{"compound": "cubic cesium silver cobalt fluoride (Cs2AgCoF6)", "space_group": "#225", "method": "r²SCAN+rVV10", "density [g/cm^3]": 5.71, "energy relative to competing phases [meV per atom]": -39, "cohesive energy Ec [eV per atom]": 3.95}
{"compound": "hexagonal molybdenum ruthenium phosphide (MoRuP2)", "space_group": "#194", "method": "DFT-r2SCAN", "density [g/cm^3]": 7.54, "energy relative to competing phases [meV per atom]": 94, "cohesive energy Ec [eV per atom]": 5.25, "electronic density of states at the Fermi level N(EF) [per eV per atom]": 0.40}
{"compound": "orthorhombic Al4CrH5O10", "space_group": "#62", "method": "r²SCAN+rVV10", "density [g/cm^3]": 3.62, "energy relative to competing phases [meV per atom]": 6, "cohesive energy Ec [eV per atom]": 5.38}
{"compound": "WC-type TeZr", "method": "r²SCAN+D4", "density [g/cm^3]": 7.55, "energy relative to competing phases [meV per atom]": -41, "electronic density of states at the Fermi level N(EF) [per eV per atom]": 0.12}